Computed values

With DFT-r2SCAN, we obtain for the gallium iridium oxide GaIr$_2$O$_6$ (P321) a volume per atom of 10 Å³ per atom.
Calculations on a neutral O vacancy in SiO2 (P6222) with DFT-r2SCAN yield a net moment change per monovacancy (ΔM$_{vac}$) of 0.00 μ_B.
With r2SCAN+rVV10, we obtain for BaBeSi$_2$S$_6$ (I4/mcm) a density ρ of 2.69 g/cm3, an E$_{hull}$ (compound itself excluded from the hull) of 25 meV atom⁻¹ and a cohesive energy E$_c$ of 4.67 eV/atom.
Calculations on interstitial Li in Bi2Ti2O7 (Ima2) with the study of a defect (r2SCAN, against HSE06's band edges, with one trapped carrier's self-interaction removed) yield a defect formation energy at mid-gap under the most favorable growth conditions of 0.63 eV and an interstitial formation energy at mid-gap (elemental reference) of -1.85 eV.